DFT results

Hg2ZnSeTe2 [P3m1], at 6 GPa by PBEsol+D3(BJ) (remark: doubtful) -> extinction coefficient at 589 nm 1.068
AsGeS3 [#12], using the SiAsS3 cell parameters by GW (G₀W₀@PBE) (remark: doubtful) -> extinction coefficient at 589 nm 0.000
AsGaIn2P2 [#71], pressure: 15 GPa by r2SCAN (remark: doubtful) -> extinction coefficient at 589 nm 0.996
Cd3PbS3Se [#123], using the Cd3HgS3Se cell parameters by TM (remark: doubtful) -> extinction coefficient at 589 nm 0.827
MgPb3S4 [#65] by PBEsol (remark: doubtful: two programs disagree under PBEsol) -> extinction coefficient at 589 nm 0.948
AlGa3In4Sb8 [#115] by r2SCAN (remark: doubtful) -> extinction coefficient at 589 nm 1.420, index of refraction at 193 nm 0.714
Ag4C4N4STe3 [#6], under biaxial strain of +4.5% in the (001) plane, other dimensions fixed by GW (G₀W₀@HSE06) (remark: doubtful) -> extinction coefficient at 589 nm 0.000
Al2AsInN2 [#156] by vdW-DF2 -> extinction coefficient at 589 nm 1.661, index of refraction at 193 nm 1.481, extinction coefficient at 193 nm 1.449
CdHg3MgSe5 [#44], pressure: 4.5 GPa by EV93 (remark: doubtful) -> extinction coefficient at 589 nm 0.414, index of refraction at 193 nm 2.277
Hg3S2Se [#115] by PBEsol (remark: doubtful: two programs disagree under PBEsol) -> extinction coefficient at 589 nm 1.046